Computed values

Task: estimate the r2SCAN result for Sc<sub>4</sub>Ir<sub>2</sub>CoNi (space group C2/m, #12).
Answer: average volume per atom 16.0 A^3/atom

Q: What does PET-MAD-S 1.6+D3(BJ) (machine-learned potential) give for Cd<sub>2</sub>ZnSeTe<sub>2</sub> (space group Cmc2<sub>1</sub>, #36)?
A: The average volume per atom is 30.0 A^3/atom.

Q: What does r2SCAN give for SnGe4C (space group Cm)?
A: The average volume per atom is 20.3 A^3/atom.

Task: estimate the PBEsol result for MnFeGe (space group Pmmn).
Answer: average volume per atom 12.6 A^3/atom

Q: What does r2SCAN give for La<sub>5</sub>Ag<sub>4</sub>Cu (space group P4/mmm, #123)?
A: The average volume per atom is 27.0 A^3/atom.

Task: estimate the PBEsol result for Al<sub>2</sub>GaTe<sub>3</sub> (space group C2/m, #12).
Answer: average volume per atom 24.5 A^3/atom

Q: What does r2SCAN give for Fe<sub>2</sub>Ga<sub>8</sub>AlIn (space group I4/m, #87)?
A: The average volume per atom is 16.7 A^3/atom.

Task: estimate the r²SCAN+D3(BJ)-ATM result for YInV<sub>2</sub>O<sub>8</sub> (space group I-4m2, #119).
Answer: average volume per atom 12.7 A^3/atom

Q: What does HSE06 give for AgHS (space group Ama2, #40) (remark: doubtful: it relaxed to a cell whose proportions differ from the given one's by over 8%)?
A: The average volume per atom is 18.6 A^3/atom.

Task: estimate the r2SCAN result for Mg<sub>2</sub>SbPO<sub>6</sub> (space group Cmcm, #63).
Answer: average volume per atom 12.1 A^3/atom

Q: What does PET-OMat-S (machine-learned potential) give for Co3Ni2Si5 (space group P4/mmm)?
A: The average volume per atom is 10.9 A^3/atom.

Q: What does PET-OMat-S (machine-learned potential) give for ScV<sub>3</sub>Ru<sub>4</sub> (space group P4/mmm, #123)?
A: The average volume per atom is 14.2 A^3/atom.